formula & space group & system & theory & remark & result \\
\hline
La$_{4}$Ni$_{3}$Pb$_{4}$ & R3, rhombohedral & substitutional strontium on the lanthanum site (7-fold site), 1 in every 12 substituted & DFT (PBEsol) & - & substitutional energy 0.28 eV \\
Ti$_{2}$SiMoC$_{4}$ & P3m1, trigonal & substitutional gallium on the silicon site (site 1 of 2), 1 in every 6 substituted & HSE06 hybrid DFT & - & density of states within about 0.4 eV of the Fermi energy 0.263 states/eV per atom \\
MgCN$_{2}$ (magnesium cyanamide) & - & (11$\bar{2}$0) surface slab, ca. 8 Å thick, outermost magnesium exchanged for cadmium & HSE06 hybrid DFT & - & theoretical minimum direct band gap 3.928 eV \\
(010) Ba$_{2}$In$_{2}$Bi$_{2}$P surface & C2/m, monoclinic & 10.8 Å slab & HISS & doubtful: it includes the strain energy of another functional's geometry & surface energy γ 0.57 J m-2 \\
CuAgMoTe$_{4}$ & P222, orthorhombic & - & PBEsol+DMFT & - & largest local d moment surviving at long times in the paramagnet 0.042 μB; maximum short-time (τ = 0) d-shell moment 1.784 μB \\
Na$_{5}$H$_{4}$F & R$\bar{3}$m, rhombohedral & neutral native hydrogen interstitial, relative to the pure elements, supercell of 30 atoms & r2SCAN meta-GGA & - & ΔE$_{f}$ 2.03 eV \\
Ga6Al2P3As5 & Pm & neutral Al-on-P antisite (site 1 of 3), 32-atom cell & r2SCAN meta-GGA & - & mean radial shift ⟨Δr⟩ of the defect's first neighbours (negative if inward) 0.109 angstrom; maximum atomic displacement in the host lattice 0.120 angstrom \\
(001) MnCo$_{5}$Ga$_{6}$ surface & Immm, orthorhombic & 6.0 Å slab & DFT (PBEsol) & - & density of states within about 0.2 eV of the Fermi energy 0.730 states/eV per atom; spin polarization ratio near the Fermi energy -27.94 %; maximum spin magnetic moment on a single atom 3.034 μB \\
SnSi$_{2}$N$_{4}$ & Pm, monoclinic & substitutional antimony on the silicon site (site 3 of 4), 1 in every 8 substituted & r2SCAN meta-GGA & - & a-axis lattice constant 7.849 angstrom; b-axis length 3.081 angstrom; c-axis lattice parameter 7.949 angstrom; ⟨d⟩ from the doped site to its 4 NNs 2.029 angstrom; lattice volume change on a per-atom basis 1.689 % \\
(100) Zr$_{2}$PdAl$_{2}$ surface & P4/mbm, tetragonal & 12.9 Å slab & DFT (PBEsol) & - & surface energy γ 2.01 J m-2 \\
MgRhGa & P31m, trigonal & - & BLYP & - & density of states within about 0.4 eV of the Fermi energy 0.397 states/eV per atom \\
K$_{2}$Te$_{3}$ (potassium tritelluride) & Pnma, orthorhombic & substitutional strontium on the potassium site, 1 in every 16 substituted & DFT (PBEsol) & - & substitutional energy -1.14 eV \\